CsPrMnTe3 (space group Cmcm) by r2SCAN+rVV10 → density ρ 5.18 g/cm³, formation energy with respect to competing phases 3 meV/atom
orthorhombic CaNb3O6 (space group #71) by r2SCAN+rVV10 → elastic shear modulus 97 GPa, Young's modulus E 248 GPa
monoclinic Sr2ScSbO6, neutral Sr-site vacancy, strontium-rich environment by r2SCAN+rVV10 → E_f 10.33 eV
orthorhombic InAlN2 (space group #33), Ni replacing In by r2SCAN, against HSE06's band edges → position of the defect's donor level below E_CBM 2.25 eV, acceptor ionization energy 2.17 eV, distance of the deepest charge transition level from the closer band edge 0.61 eV
monoclinic BaAlBO4 (space group #5) by r²SCAN → magnetic moment 0.00 μB per atom
PdCd (space group P4/mmm), (101) surface by r²SCAN → E_surf 1.09 J m-2
orthorhombic Zr3CoGe2 (space group #62) by r²SCAN → V/N 18.4 Å³ per atom
orthorhombic Sr3In3Al2 (space group #63), (010) face by r²SCAN (remark: on (010), N next to Sr, H to In) → r2SCAN energy of NH3 fragments coadsorbed on neighboring sites -0.46 eV
Fe5Co2 (space group R-3m), (11-20) surface by r²SCAN (remark: on (11−20), next to Fe) → activation barrier Ea for NH3(ads) dissociation calculated with the r2SCAN functional 0.98 eV, dissociative adsorption barrier of gas-phase NH3 (r2SCAN) 0.16 eV, r2SCAN energy of NH3 fragments coadsorbed on neighboring sites -1.23 eV, r²SCAN transition state energy for dissociative chemisorption of NH3 0.157 eV
triclinic Sr4Mg4Co3Sn(PO4)8 (space group #1) by r2SCAN+U → formation energy per atom -2.71 eV per atom
monoclinic LiMgAlSe3 (space group #8) by r²SCAN → elastic shear modulus 18 GPa, Young's modulus E 48 GPa
monoclinic HfTeO5 (space group #9) by HSE06 → theoretical smallest valence-to-conduction band separation at the same k-point 3.11 eV
tetragonal strontium pernitride (space group #139) by r2SCAN+rVV10 → formation energy per atom -0.73 eV per atom
cubic Pr7TiNi8Bi8 (space group #216) by r²SCAN → elastic shear modulus 42 GPa, Young's modulus E 108 GPa
tetragonal Cu15Au4Ga (space group #123) by r²SCAN → density ρ 11.72 g/cm³, formation energy with respect to competing phases 5 meV/atom, energy of cohesion 3.79 eV per atom, Fermi-level density of states 0.29 per eV per atom
orthorhombic LaMn2B6 (space group #71) by r²SCAN → V/N 9.7 Å³ per atom